At the r2SCAN+rVV10 level, C6H10Cu2N20 [P21/c] shows an average Bader charge of Cu of 1.13 e, an average Bader charge of C of 0.48 e, an average Bader charge of N of -0.31 e and an average Bader charge of H of 0.10 e.
According to r2SCAN meta-GGA, Sc₄PdAg₂Al [R3̄m, rhombohedral] has an average Bader charge of Sc of 1.51 e, an average Bader charge of Pd of -1.96 e, an average Bader charge of Ag of -1.51 e and an average Bader charge of Al of -1.08 e.
At the r2SCAN meta-GGA level, Ca₃Au₂ [P4/mbm, tetragonal] shows an average Bader charge of Ca of 1.26 e and an average Bader charge of Au of -1.83 e.
At the r2SCAN meta-GGA level, BaScSi [P4/nmm, tetragonal] shows an average Bader charge of Ba of 1.00 e, an average Bader charge of Sc of 1.40 e and an average Bader charge of Si of -2.40 e.